First-principles data

* fragmentation of adsorbed CH2NC into CH2 and CN adspecies on Si-terminated CoSi2(111): optB88-vdW//rev-vdW-DF2 (remark: the same calculation in rev-vdW-DF2 missed its lab check) activation energy from the adsorbed reactant 1.01 eV